Simulation summary

When Rb3CaY3Se7 (space group R3m) is calculated with r2SCAN+rVV10, the density ρ is 4.45 g cm⁻³ and the cohesion energy is 4.67 eV per atom. When orthorhombic MnTiO$_4$ (space group Cmmm, #65) is calculated with r2SCAN+U, the density ρ is 4.68 g cm⁻³ and the E$_{hull}$ (compound itself excluded from the hull) is 13 meV/atom. When Li2BeTiO4 (space group I-4) is calculated with DFT-r2SCAN, the density ρ is 2.88 g cm⁻³ and the cohesion energy is 5.69 eV per atom. We ran DFT-r2SCAN on hexagonal RaNbO$_3$ (space group P6$_3$/mmc, #194) and found that its density ρ is 8.06 g cm⁻³ and its cohesion energy is 6.26 eV per atom. When Cs2Ba(CO3)2 (space group R-3m) is calculated with r2SCAN+rVV10, the density ρ is 4.40 g cm⁻³, the E$_{hull}$ (compound itself excluded from the hull) is 29 meV/atom and the cohesion energy is 5.46 eV per atom. We ran DFT-PBE on VFe2 (space group I4/mmm) and found that its density ρ is 7.52 g cm⁻³, its E$_{hull}$ (compound itself excluded from the hull) is 4 meV/atom, its cohesion energy is 5.21 eV per atom and its total DOS at the Fermi energy is 0.59 per eV per atom. When trigonal Ta$_4$VGeC$_4$ (space group P3m1, #156) is calculated with DFT-r2SCAN, the density ρ is 12.53 g cm⁻³, the E$_{hull}$ (compound itself excluded from the hull) is 32 meV/atom, the cohesion energy is 7.69 eV per atom and the total DOS at the Fermi energy is 0.34 per eV per atom. We ran r2SCAN+rVV10 on FeOCl-type ZrNCl and found that its density ρ is 3.96 g cm⁻³ and its cohesion energy is 6.16 eV per atom.